Crystal; Case; Theory; Remark; Shift in the hafnium 4f binding energy from its average in the interior of the monoclinic HfO2 in the structure without the defect [eV]; Initial-state component of the Hf 4f CLS vs. the mean line in the interior of pristine m-HfO2 [eV]; Final-state term of ΔEB(Hf 4f) relative to the mean EB inside defect-free monoclinic HfO2 [eV]
monoclinic HfO2(001) on amorphous SiO2; "Hf atom (bonded to 6 O at 2.01 to 2.23 Å; 2.2 Å from the defect's centre; 4.0 Å into the monoclinic HfO2 from the interface) at an O vacancy (charge 0; 2.5 Å into the monoclinic HfO2 from the interface) in a stack"; PBEsol ΔSCF on HSE06 geometries; "atoms' shifts narrowly missed their lab check; one small model of the interface; the frozen core made Hf's shifts 21% too large in test molecules"; -0.56; -0.28; -0.28